| formula | space group | case | method | theoretical Eg [eV] | lab value |
|---|---|---|---|---|---|
| BaMgAl | I4/mmm | +2% uniaxial strain along [110] | HSEsol | 0.00 | - |
| orthorhombic Rb4AuBr3 | Cmmm | in the Cs4AuBr3 lattice | GAM | 2.65 | - |
| hexagonal ZrCu2Ga | P63/mmc | in the ZrCu2Sn lattice | DFT (r2SCAN) | 0.00 | - |
| rhombohedral Ca2Pt3Ag | R-3m | - | optB86b-vdW | 0.00 | - |
| tetragonal Ba2LuO3F | P4/nmm | - | SOGGA | 3.03 | - |
| BaSr3Li4Sb4 | C2/m | - | DFT (r2SCAN) | 1.17 | - |
| tetragonal CdS | P42/mnm | - | hybrid DFT (HSE06) | 2.30 | CdS (phase not stated): band gap = 2.42 eV (direct, bulk) |
| cubic Mg3SnO | Pm-3m | - | r²SCAN0 | 0.85 | - |